Computed values

crystal; space group; case; theory; calculated band gap [eV]
LaZrPd6; P4/mmm; -; rSCAN; 0.00
MnIr2Sn4; #166; at the lattice parameters of MnIr2Al4; HSE12s; 0.00
Y2FeC; #71; -1% equibiaxial strain in (001); r²SCAN; 0.00
Rb2Si2Se5; C2/c; -; N12-SX; 3.53